DD-PBE0 on HSE06 geometries gives a vacancy on the nitrogen sublattice adjacent to a substitutional iron impurity at the gallium site in gallium nitride (GaN) (charge +2, spin 2, about Cs symmetry, nucleus: Ga with 4 N at 1.92 to 1.95 Å, 3.24 Å from the atom with the most spin) (remark: the sign means little, as η is near 1) a nuclear quadrupole coupling constant (NQCC) of gallium-69 of 7.19 MHz.